Computed values

Q: What does r2SCAN+SOC give for substitutional Au on the Hg site in HgZn2Se3 in Cc (1-in-6 replacement)?
A: The calculated largest eigenvalue gap in the neighborhood of the Fermi level is 0.640 eV and the calculated energy gap between occupied and unoccupied states is 0.000 eV.

Task: estimate the r2SCAN+D3(BJ) result for substitutional vanadium on the Zr site in Zr2TiSe6 in P-3m1 (1-in-8 replacement).
Answer: unit-cell parameter a 3.685 angstrom, lattice parameter c 18.23 angstrom, ⟨d⟩ from the doped site to its 6 NNs 2.568 angstrom and ΔV/V (per-atom volumes) -2.024 %

Q: What does HISS give for the (010) face of Sr2AlGeP in P2_1/m (thickness t = 16.9 Å)?
A: The VBM depth below vacuum is 3.73 eV.

Task: estimate the HSE06 result for a neutral Ge vacancy (site 4 of 12) in Ge6C in R3m (42-atom cell).
Answer: density of states within about 0.4 eV of the Fermi energy 0.166 states/eV per atom